## NaCs₂AsO₄ (P2₁/m, no. 11)
r²SCAN, of the electrons alone, at long wavelengths results
index of refraction: 1.659
optical birefringence: 0.014

## PbRb₂F₆ (P3̄m1, no. 164)
r²SCAN, of the electrons alone, at long wavelengths results
optical birefringence: 0.026
index of refraction: 1.515

## BiB₃S₆ (R3, no. 146)
DFT-HSE06 results
theoretical direct gap E_g^dir: 3.08 eV
theoretical band gap with SOC: 2.59 eV

## Ca3SbAs (R-3)
DD-r²SCANH with spin-orbit coupling results
theoretical energy gap: 2.2 eV

## Mg₃CoC₃N₃ (P6₃/m, no. 176)
DFT-r2SCAN results
net magnetization: 0.0 μB per atom

## Sn₂Ag₂Ba (I4/mmm, no. 139)
r²SCAN, for the best-conducting or the mean polarisation results
energy ħω_pl of the lowest plasma resonance (highest-conductivity or mean polarisation): 11.19 eV

## W₂KO₆ (Fd3̄m, no. 227)
DFT-r2SCAN results
volume: 15 A^3/atom

## PbTeS₃ (P2₁2₁2₁, no. 19)
DFT-r2SCAN results
theoretical direct gap E_g^dir: 1.87 eV

## Al₂NaKSi₂O₈ (P1, no. 1)
DFT-r2SCAN results
formation energy per atom: -3.0 eV atom⁻¹

## AlScGe (Cmcm, no. 63)
DFT-r2SCAN results
bulk resistivity at room temperature: 21 μΩ cm

## CdNdOBr₃ (P3̄m1, no. 164)
r²SCAN+rVV10 results
remark: 4f moments left out
net magnetization: 0.0 μB per atom

## TmRhO3 (Pnma)
DFT-r2SCAN results
formation energy per atom: -2.5 eV atom⁻¹